DFT results

Within r2SCAN, the (021) surface of NbNiSi (Cmcm) is found to have a surface energy of 2.7 J/m².
Within r2SCAN, LiI (P6₃/mmc) is found to have a shear modulus of 12 GPa and a Young's modulus of 30 GPa. Measurements on LiI (NaCl structure, Fm-3m) find a Young's modulus of 27.45 GPa (polycrystal, 298 K, Voigt-Reuss-Hill average of single-crystal constants, from single-crystal elastic constants). Measurements on LiI (rock salt, Fm-3m) find a shear modulus of 10.89 GPa (single crystal, 295 K, Hill average of single-crystal constants, ultrasonic pulse).